Computed values

[DFT-PBEsol] SiN2 [Pa-3], -1.2% biaxial strain in the (001) plane: static dielectric constant ε0 = 10.8
[DFT-r2SCAN] La₄Se₃SCl₄ [Pm, no. 6]: static dielectric constant ε0 = 19.3